First-principles data

splitting of the Si–F bond in SiH(SiH3)2–F (a cluster mimicking Si after halogen-based etching) by molecular water under aqueous conditions, pure water, 3 explicit water molecules added, via the associative pathway / DLPNO-CCSD(T)/CBS//B3LYP-D4 plus ωB97M-V/SMD solvation (remark: this method missed its lab check) / Gibbs energy of the reactant complex relative to the separated reactants (25 °C) 23.8 kJ/mol / Gibbs energy of the intermediate relative to the separated reactants (adduct, 25 °C) 86.2 kJ/mol / Gibbs energy of the product complex relative to the separated reactants (25 °C) 34.4 kJ/mol
hydroxylated anatase TiO2(001) slab with 4.7 terminally bound OH per nm² of surface, surface Ti atom (bonded to 4 O, and to N of the adsorbate; 1.5 Å below the adsorbate-free surface's top heavy atom) beside the adsorbed product of the step OH* + aniline → NHPh* + H2O, surface concentration Γ = 0.78 nm⁻² / r²SCAN ΔSCF on r²SCAN+rVV10 geometries (remark: the real surface's full reconstruction is left out; the product may have lower forms; less sure for a transition metal in a compound) / core-level Ti 2p3/2 binding-energy shift (relative to the substrate's own line) -1.13 eV / initial-state part of the Ti 2p3/2 shift (relative to the substrate's own line) -0.99 eV / final-state (screening) part of the Ti 2p3/2 shift (relative to the substrate's own line) -0.14 eV
Sb-substituted SiGe (F-43m, 3.7% Sb occupancy on the Si site, 8.7×10²⁰ cm⁻³), chemically ordered alloy, periodic neutral impurities, r2SCAN lattice of the undoped host, spin-orbit coupling neglected / TASK on r²SCAN geometries (remark: not checked against measurements) / dopant scattering potential for electrons (rms matrix element times cell volume, between states 1.07 Å⁻¹ apart and 0.12 eV from the band edge) 35 eV Å³
YRh5 (P6/mmm) / r2SCAN (remark: not checked against measurements; the lattice has imaginary phonons at 295 K in one or more functionals) / share of the Fermi surface area (open sheets) 83 % / share of the Fermi surface area (closed hole pockets) 13 % / share of the Fermi surface area (closed electron pockets) 4 %